* S7 Se1 Ta1 W3 [Pm, No. 6], chlorine incorporated on the sulfur sublattice (ClS) (site 5 of 7), 1 out of 28: rev-vdW-DF2 density of states within about 0.4 eV of the Fermi level 0.202 states/eV per atom
* Ag2 Ca3 P4 Zn2 [P-3m1, No. 164], lanthanum incorporated on the calcium sublattice (LaCa) (next to 3 Ag, 6 P and 3 Zn), 1 out of 9: r2SCAN substitution energy -0.1 eV